Simulation summary

* free-standing Hf0.5Zr0.5O2 slab (parent phase: polar orthorhombic Pca21, orientation: (001), cation layers: 6), polar axis c, Hf and Zr in alternate planes, 1×2 cell, with 2 × (OH⁻ added on the positive face and H⁺ added on the negative face), doped with 2 Y for Hf and 1 O vacancy per 53 Å² cell, dopants in the outermost cation layer at the polarization's positive face: r2SCAN+rVV10 (remark: this method missed its lab check; includes a lasting rearrangement of the host; the doped film is only metastable with the dopants in the middle; includes a lasting rearrangement of the host with the dopants in the middle) segregation energy relative to the middle of the film (negative = favorable) -0.323 eV per Y
* isolated slab of 8 cation layers cleaved from bulk α-Al2O3 (corundum, R-3c) along the (10-10) plane, indexed on a 4.8 × 4.8 × 13.0 Å cell, 2×1 cell, bare, doped with 1 Y for Al per 123 Å² cell, dopants in the second cation layer: r2SCAN+rVV10 (remark: this method missed its lab check) segregation energy relative to the middle of the film (negative = favorable) -2.754 eV per Y
* free-standing HfO2 slab (parent phase: polar orthorhombic Pca21, orientation: (001), cation layers: 6), polar axis c, 1×2 cell, with 2 × (OH⁻ added on the positive face and H⁺ added on the negative face), doped with 1 Y for Hf and 1 interstitial H per 52 Å² cell, dopants in the outermost cation layer at the polarization's negative face: r2SCAN+rVV10 (remark: this method missed its lab check; includes a lasting rearrangement of the host with the dopants in the middle) segregation energy relative to the middle of the film (negative = favorable) -1.802 eV per Y
* vacuum-separated ZrO2 (-111) slab containing 6 cation layers and constructed from the monoclinic structure (space group P21/c), bare, doped with 2 Y for Zr and 1 O vacancy per 44 Å² cell, dopants in the second cation layer: r2SCAN on r2SCAN+rVV10 geometries (remark: the same calculation in r2SCAN+rVV10 missed its lab check) segregation energy relative to the middle of the film (negative = favorable) -0.250 eV per Y